Computed values

Calculations on Ca1 Rh1 Ta1 (P4/nmm, #129) with DFT-r2SCAN yield a bulk resistivity times mean free path along the axis where the product is largest of 91.1 ×10⁻¹⁶ Ω m².
Calculations on tau-boride Ni20Al3B6 with DFT-r2SCAN yield an interband part of Im ε(ω) at a photon energy of 0.5 eV of 73, an interband part of Im ε(ω) at a photon energy of 0.75 eV of 92, an interband part of Im ε(ω) at a photon energy of 1 eV of 50, an interband part of Im ε(ω) at a photon energy of 1.25 eV of 33, an interband part of Im ε(ω) at a photon energy of 1.5 eV of 25 and an interband part of Im ε(ω) at a photon energy of 2 eV of 18.
Calculations on Sc3RuGa3Ge2 (P-62m) with DFT-r2SCAN yield a reflectance at 450 nm of 54 %, a reflectance at 550 nm of 48 %, a reflectance at 633 nm of 49 % and a reflectance at 650 nm of 50 %.
With r2SCAN + SOC, we obtain for Fe2 Fr1 Te3 (Cmcm, #63) a magnetocrystalline anisotropy coefficient of 0.46 MJ/m³ and a magnetic anisotropy energy (MAE) of 0.29 meV per magnetic atom.
With r2SCAN+rVV10, we obtain for C8H17N3O4 (P2_1, #4) an E(VB) − E(VB−1) of 0.13 eV.
Calculations on Al2 Au7 Zn1 (I4/mmm, #139) with DFT-r2SCAN yield an interband part of Im ε(ω) at a photon energy of 0.5 eV of 82, an interband part of Im ε(ω) at a photon energy of 0.75 eV of 79, an interband part of Im ε(ω) at a photon energy of 1 eV of 55, an interband part of Im ε(ω) at a photon energy of 1.25 eV of 29, an interband part of Im ε(ω) at a photon energy of 1.5 eV of 15 and an interband part of Im ε(ω) at a photon energy of 2 eV of 7.7.
With DFT-r2SCAN, we obtain for As1 U2 (P2_1/m, #11) a DOS(E_F) of 1.04 per eV per atom.
Calculations on Cu1 F6 Pb1 Tl2 (P-1, #2) with DFT-r2SCAN yield a hole mass 23° off the ab-plane normal of 1.7 m0, a m_h* (15° from b) of 6.0 m0 and a hole effective mass m_h* at 5° to the [10−1] axis of 12 m0.
With DFT-HSE06, we obtain for Ac1 Ce1 K2 O4 (P2/m, #10) a max abs(m) in Ce atomic spheres of 0.94 μ_B.
With DFT-r2SCAN, we obtain for In1 La2 Pt1 (Cmcm, #63) an average volume per atom of 30 Å3/atom.
With DFT-HSE06, we obtain for Pb3 S6 Tl2 U1 (C2/m, #12) a calculated minimum direct band gap of 2.07 eV.
With DFT-r2SCAN, we obtain for ScCu3Zn2 (P63/mmc) a 3d-projected local density of states at the Fermi level per eV per scandium atom of 1.22, a 3d-projected local density of states at the Fermi level per eV per copper atom of 0.11 and a 3d-projected local density of states at the Fermi level per eV per zinc atom of 0.010.
With r2SCAN+rVV10, we obtain for Cs1 Mn1 Te3 Y1 (Cmcm, #63) a maximum spin moment within an atomic sphere of 4.26 μ_B.
With DFT-r2SCAN, we obtain for Pt1 Sc2 (P-62m, #189) a DOS(E_F) of 1.04 per eV per atom.
Calculations on Ba2 Ge1 Zn1 (P2_1/m, #11) with DFT-r2SCAN yield a DOS(E_F) of 0.21 per eV per atom.
Calculations on Ir2 Nb1 Ti3 (Cmmm, #65) with DFT-r2SCAN yield a 3d-projected local density of states at the Fermi level per eV per titanium atom of 0.45, a 4d-projected local density of states at the Fermi level per eV per niobium atom of 0.75 and a 5d-projected local density of states at the Fermi level per eV per iridium atom of 0.13.
Calculations on Ti7Zn3 (C2/m) with DFT-r2SCAN yield a titanium 3d occupation number per atom of 3.1, an occupied Ti 3d band centre relative to E_F of -1.19 eV, a zinc 3d occupation number per atom of 9.9 and an occupied Zn 3d band centre relative to E_F of -7.08 eV.
With DFT-r2SCAN, we obtain for Cu2 Ge1 Sc6 (Immm, #71) a NN Cu–Cu separation of 2.36 Å, a first-neighbor distance r(Sc–Cu) of 2.57 Å and a first-neighbor distance r(Sc–Ge) of 2.82 Å.
Calculations on Al1 Ba3 S5 (I4/mcm, #140) with r2SCAN+rVV10 yield a net magnetic moment μ of 0.1 μ_B/atom.
With DFT-r2SCAN, we obtain for Ag3 Ba1 Ga2 (C2/m, #12) a NN Ga–Ga separation of 2.56 Å, a first-neighbor distance r(Ag–Ga) of 2.63 Å and a first-neighbor distance r(Ba–Ga) of 3.48 Å.
With r2SCAN+rVV10, we obtain for Ag1 K3 Te4 (Immm, #71) a calculated fundamental gap including spin–orbit effects of 0.00 eV.
Calculations on Ge5 Ho2 Rh3 (Ibam, #72) with DFT-r2SCAN yield an unscreened free-electron (Drude) plasma energy of 2.71 eV, a smallest eigenvalue of the unscreened plasma frequency tensor of 2.40 eV, a lowest-energy plasmon of 17.33 eV, an α_s (opaque sample) of 48 %, a luminous transmittance of a 10 nm thick film of 30 % and a width of the hyperbolic region of 0.00 eV.
With DFT-r2SCAN, we obtain for Ca2 Ir2 Sn1 Zn3 (Cm, #8) an unscreened free-electron (Drude) plasma energy of 3.80 eV, a smallest eigenvalue of the unscreened plasma frequency tensor of 1.81 eV, a lowest-energy plasmon of 13.37 eV, a localized surface plasmon resonance quality factor −ε_1/ε_2 at 633 nm of 0.56, an α_s (opaque sample) of 39 % and a luminous transmittance of a 10 nm thick film of 32 %.
Calculations on La1 Mn1 O6 Sr1 W1 (I-4, #82) with r2SCAN+U yield a dE_g/dP of -18.1 meV/GPa, a calculated volumetric deformation potential of the energy gap of 2.62 eV, a calculated logarithmic volume derivative of the minimum direct bandgap of 2.62 eV, a fractional change in magnetic moment per fractional change in volume of 0.20 and a bulk modulus (K) of 145 GPa.